* a CuInP2S6-type monolayer of CuInP2S6, at -4% biaxial strain, in a form with the mobile ion in the middle plane, moved towards the other metal, on the polar form's lattice: DFT-PBEsol (remark: not checked against measurements) energy relative to the polar form 89.97 meV per 10-atom cell